Simulation summary

Crystal & Space group & System & Method & Remark & Result \\
\hline
ordered BiSb$_3$Se$_{0.5}$S$_{2.5}$Te$_3$ & Pm & - & DFT-LDA & - & cell volume per atom 28 Å³/atom \\
Fe4S2TeSe & - & sheet & WC & doubtful: the cell and its end members may not have kept one structure & mixing energy relative to isostructural Fe$_2$SSe and Fe$_2$STe sheets -1.537 meV atom⁻¹ \\
FLi & - & Cl$_{F}$ defect, sublattice concentration 1/27 & DFT (PBEsol) & doubtful: it includes the strain energy of another functional's geometry & ΔE$_{sub}$ 3.5 eV \\
NbS$_4$Se$_4$W$_3$ & P3m1 & Va$_{W}^{0}$ defect (site 3 of 3), relative to the pure elements, supercell of 36 atoms & DFT (PBE) & doubtful: it includes the strain energy of another functional's geometry & formation enthalpy 5.0 eV \\
ordered Ga$_{0.4}$Al$_{0.6}$P$_{0.2}$As$_{0.8}$ & I-4m2 & - & DFT (PBE) & - & harmonic mean of the directional hole effective masses 0.207 m_e \\
B$_4$LaW & Cmmm & - & PET-MAD-S 1.6 (machine-learned potential) & - & isotropic shear modulus μ (Hill approximation) 158.5 GPa; Hill Young's modulus E$_H$ 368.7 GPa; ω$_{max}$(Γ) of the simulation cell 806.0 cm⁻¹; Poisson's ratio ν$_H$ in the Hill approximation 0.164; longitudinal wave speed c$_L$ in a polycrystal 6.665 km s⁻¹; isotropic aggregate V$_S$ 4.227 km s⁻¹ \\
Be$_2$CaGe$_2$ & Cmme & Al$_{Be}$ defect (4-fold site), sublattice concentration 1/12 & revPBE & - & electronic DOS in a window of about ±0.4 eV centered on the Fermi energy 0.135 states/eV per atom \\
Ge$_2$SbScSe$_5$ & - & Cd$_{Sb}$ defect in a sheet, sublattice concentration 1/4 & r2SCAN meta-GGA & - & calculated maximum gap around the Fermi energy 0.980 eV; calculated occupied-unoccupied gap 0.000 eV \\
Fe$_2$Si & I4/mmm & Ga$_{Si}$ defect, sublattice concentration 1/9 & DFT (PBEsol) & - & ΔE$_{sub}$ 1.0 eV \\
ordered CdSe$_{0.5}$Te$_{0.5}$ & P3m1 & - & DFT (PBE) & - & unit-cell edge length a 4.530 Å; cell parameter along the c axis 7.413 Å \\
zinc-blende CSn & F-43m & (110) surface plane, d$_{slab}$ = 10.8 Å, hydrogen termination & r2SCAN meta-GGA & - & ionisation energy 4.6 eV \\
half-Heusler PtSbY & - & vanadium dopant on an yttrium site, with 25% vanadium & revPBE & - & total magnetic moment per cell 1.985 μ_B; largest single-site spin moment (m$_{max}$) 1.917 μ_B \\
HfNTi & Cmmm & (100) surface plane, film 13.9 angstroms in thickness & DFT (PBEsol) & - & WF 3.6 eV \\
Al$_2$Te$_3$ & R3 & Mg$_{Al}$ defect (site 2 of 2), with 6.25% magnesium & PBE+D3(BJ) & - & unit-cell edge length a 7.133 Å; cell parameter along the c axis 20.84 Å; doped-site bond distance d$_{avg}$, averaged over the 4 nearest neighbours 2.806 Å; relative change in volume per atom -0.298 % \\
AuIn$_2$ & Fm-3m & Cd$_{In}$ defect, sublattice concentration 1/16 & DFT (PBEsol) & doubtful & electronic DOS in a window of about ±0.4 eV centered on the Fermi energy 0.323 states/eV per atom \\
ordered Sn$_{0.5}$Ge$_{0.5}$Se$_2$ & C2/m & ultrathin sheet, 1 monolayer & DFT-LDA & - & CBM depth below vacuum 5.7 eV \\